Simulation summary

monoclinic RuO<sub>2</sub> (ruthenium dioxide) in No. 12; DFT-r2SCAN; nearest-neighbour Ru–O distance 1.91 Å
orthorhombic Sc4 Y5 in No. 69; DFT-r2SCAN; Sc–Sc nearest-neighbor distance 3.33 Å; nearest-neighbour Y–Sc distance 3.37 Å; Y–Y nearest-neighbor distance 3.41 Å
orthorhombic Cl2 F2 Os1 in No. 65; r2SCAN+rVV10; nearest-neighbour Os–F distance 1.89 Å; nearest-neighbour Os–Cl distance 2.36 Å
tetragonal Al4 Cu3 In1 La2 in No. 115; DFT-r2SCAN; nearest-neighbour Cu–Al distance 2.43 Å; nearest-neighbour In–Al distance 2.69 Å; nearest-neighbour La–Al distance 3.27 Å
tetragonal K1 Na2 Ni1 O2 in No. 139; DFT-r2SCAN; nearest-neighbour Ni–O distance 1.75 Å; nearest-neighbour Na–O distance 2.37 Å; nearest-neighbour K–O distance 2.79 Å
orthorhombic Ca2 Cu1 Ge6 in No. 38; DFT-r2SCAN; nearest-neighbour Cu–Ge distance 2.37 Å; Ge–Ge nearest-neighbor distance 2.47 Å; nearest-neighbour Ca–Ge distance 3.08 Å
monoclinic Al6 Hf2 Si1 in No. 12; DFT-r2SCAN; nearest-neighbour Hf–Si distance 2.63 Å; Al–Al nearest-neighbor distance 2.65 Å
D019 YMg<sub>3</sub> in No. 194; DFT-r2SCAN; Mg–Mg nearest-neighbor distance 3.19 Å; nearest-neighbour Y–Mg distance 3.26 Å
Tl-2212 (Tl-2212); DFT-r2SCAN; nearest-neighbour Cu–O distance 1.95 Å; nearest-neighbour Tl–O distance 2.09 Å; nearest-neighbour Ca–O distance 2.49 Å; nearest-neighbour Ba–O distance 2.74 Å
tetragonal Co1 Pd3 Zn4 in No. 123; DFT-r2SCAN; nearest-neighbour Co–Zn distance 2.54 Å; nearest-neighbour Pd–Zn distance 2.63 Å
rhombohedral Ag1 Ni2 O4 in No. 166; r2SCAN+U; nearest-neighbour Ni–O distance 1.89 Å; nearest-neighbour Ag–O distance 2.12 Å
cubic Mo1 Nb1 V4 in No. 216; DFT-r2SCAN; V–V nearest-neighbor distance 2.49 Å; nearest-neighbour Nb–V distance 2.92 Å; nearest-neighbour V–Mo distance 2.92 Å